{"formula": "AuCu2AsS4", "sg": "P-42m", "xc": "PET-OMat-S (machine-learned potential)", "heat of formation [eV atom⁻¹]": -0.08}